Computed values

[DSH] As2BaCa2OSr (I4mm): theoretical minimum direct band gap = 1.618 eV
[PET-OMat-S (machine-learned potential)] C3HfMoSi (P3m1) (remark: without LO-TO splitting): highest optical phonon frequency at Γ = 785 cm^-1
[r²SCAN] Ti3V2N4 (C2/m), at 4 GPa: longest center-to-vertex distance in the V coordination polyhedron = 2.083 Å, volumetric strain = -1.464 %
[r2SCAN+D3(BJ)-ATM] Ag3Nb4 (P6/mmm): cell volume per atom = 17.5 Å3/atom
[GGA-PBEsol] As2BaCo6 (P4/mmm), +2.4% biaxial strain in the (001) plane: unit-cell parameter a = 3.778 Å, cell parameter along the c axis = 9.472 Å, ρ = 7.872 g/cc, ⟨dNN⟩ = 2.444 Å, shortest center-to-vertex distance in the As coordination polyhedron = 2.317 Å, longest center-to-vertex distance in the As coordination polyhedron = 2.317 Å
[PET-OMat-S (machine-learned potential)] Cr2Hf2N7Ti3 (R3m): modulus of rigidity (Hill average) = 149.3 GPa, modulus of elasticity (Hill average) = 372.0 GPa, second-order elastic constant C11 = 463.7 GPa, second-order elastic constant C12 = 156.5 GPa, second-order elastic constant C13 = 149.8 GPa, second-order elastic constant C33 = 370.3 GPa
[r2SCAN+D3(BJ)] SnS2 (R-3m), at 2 GPa: theoretical minimum direct band gap = 1.959 eV [lab value: SnS2 (CdI2 type, P-3m1) at ambient pressure: smallest direct gap 2.88 eV (single crystal, forbidden direct transitions, optical absorption)]
[GGA-PBEsol] AuHf4Pt3 (Pm): DOS near EF (about ±0.2 eV) = 0.496 states/eV per atom
[HSE] Ba3N2NiO (P4/mmm): largest single-site spin moment (m_max) = 1.183 Bohr magnetons
[WC] ordered PdGe0.5Si0.5 (Pmc2_1) (remark: doubtful: it includes the strain energy of another functional's geometry): ΔEf = -0.54 eV per atom
[PET-OMat-S (machine-learned potential)] FeLiMgO3 (Imm2), -0.75% uniaxial strain along [001]: energy relative to the unstrained structure = 0.360 meV/atom, uniaxial stress σ (positive in tension) = -1.616 GPa
[r2SCAN-L] pyrochlore Lu2O7V2, no spin: DOS near EF (about ±0.4 eV) = 0.903 states/eV per atom, ΔE with respect to the FM-initialized state = 362.7 meV per V atom
[GGA-PBEsol] Al3NiY3Zn2 (P-62m): cell volume per atom = 19.0 Å3/atom
[GGA-PBEsol] Al4AsGa2P5 (Cm), +3% biaxial strain in the (001) plane: harmonic average of the effective mass of holes over crystal directions = 0.272 mₑ, energy relative to the unstrained structure = 16.54 meV/atom, average of the two in-plane principal stresses (tension taken as positive) = 4.171 GPa
[PET-OMat-S (machine-learned potential)] C6HfMo2Si3 (P3m1): ΔEf = 0.07 eV per atom
[r²SCAN] Zr2InN (P63/mmc), -1% uniaxial strain along [0001]: cell volume per atom = 17.4 Å3/atom